DFT results

- LaCuO3 in Pbcm: DFT (r2SCAN) rms displacement u<sub>rms</sub> of O along [100] at T = 298 K 0.093 Å, b-axis RMS displacement of O at 298 K 0.085 Å, rms displacement of O along c at 298 K 0.074 Å
- CdMg<sub>30</sub>O<sub>32</sub>Zn in P4/mmm: DFT (r2SCAN) rms displacement of O along c at 298 K 0.064 Å, square root of the mean-square displacement (MSD) of O along an axis normal to c at 298 K 0.064 Å
- perovskite GaHoO<sub>3</sub>: DFT (r2SCAN) rms displacement u<sub>rms</sub> of O along [100] at T = 298 K 0.070 Å, b-axis RMS displacement of O at 298 K 0.073 Å, rms displacement of O along c at 298 K 0.071 Å
- CsCuO<sub>2</sub> in Cmcm: DFT (r2SCAN) rms displacement u<sub>rms</sub> of O along [100] at T = 298 K 0.199 Å, b-axis RMS displacement of O at 298 K 0.124 Å, rms displacement of O along c at 298 K 0.096 Å
- CuO<sub>2</sub>Pt in Pmna: DFT (r2SCAN) rms displacement u<sub>rms</sub> of O along [100] at T = 298 K 0.065 Å, b-axis RMS displacement of O at 298 K 0.076 Å, rms displacement of O along c at 298 K 0.077 Å
- Al<sub>2</sub>CrS<sub>4</sub> in P-1: DFT (r2SCAN) rms displacement u<sub>rms</sub> of Al along [100] at T = 298 K 0.087 Å, b-axis RMS displacement of Al at 298 K 0.082 Å, rms displacement of Al along c at 298 K 0.099 Å, rms displacement u<sub>rms</sub> of Cr along [100] at T = 298 K 0.175 Å, b-axis RMS displacement of Cr at 298 K 0.120 Å, rms displacement of Cr along c at 298 K 0.082 Å
- FePtSb<sub>2</sub>Zr<sub>2</sub> in I-42d: DFT (r2SCAN) rms displacement of Zr along c at 298 K 0.064 Å, square root of the mean-square displacement (MSD) of Zr along an axis normal to c at 298 K 0.064 Å, rms displacement of Fe along c at 298 K 0.064 Å, square root of the mean-square displacement (MSD) of Fe along an axis normal to c at 298 K 0.065 Å, rms displacement of Pt along c at 298 K 0.064 Å, square root of the mean-square displacement (MSD) of Pt along an axis normal to c at 298 K 0.063 Å
- Cu2HgSnTeS3 in Cm: DFT (r2SCAN) rms displacement u<sub>rms</sub> of Sn along [100] at T = 298 K 0.103 Å, b-axis RMS displacement of Sn at 298 K 0.107 Å, rms displacement of Sn along c at 298 K 0.102 Å, rms displacement u<sub>rms</sub> of Te along [100] at T = 298 K 0.106 Å, b-axis RMS displacement of Te at 298 K 0.116 Å, rms displacement of Te along c at 298 K 0.112 Å
- Hf7ZrO16 in P1: DFT (r2SCAN) rms displacement u<sub>rms</sub> of Hf along [100] at T = 298 K 0.053 Å, b-axis RMS displacement of Hf at 298 K 0.053 Å, rms displacement of Hf along c at 298 K 0.052 Å, rms displacement u<sub>rms</sub> of Zr along [100] at T = 298 K 0.057 Å, b-axis RMS displacement of Zr at 298 K 0.052 Å, rms displacement of Zr along c at 298 K 0.054 Å
- AsAuO<sub>4</sub> in C2/c: DFT (r2SCAN) rms displacement u<sub>rms</sub> of O along [100] at T = 298 K 0.106 Å, b-axis RMS displacement of O at 298 K 0.145 Å, rms displacement of O along c at 298 K 0.105 Å
- FeLa<sub>2</sub>O<sub>6</sub>Zn in R-3: r2SCAN+U rms displacement of O along c at 298 K 0.123 Å, square root of the mean-square displacement (MSD) of O along an axis normal to c at 298 K 0.106 Å
- Cs<sub>2</sub>O<sub>4</sub>Zn<sub>3</sub> in Ibam: DFT (r2SCAN) rms displacement u<sub>rms</sub> of O along [100] at T = 298 K 0.097 Å, b-axis RMS displacement of O at 298 K 0.102 Å, rms displacement of O along c at 298 K 0.110 Å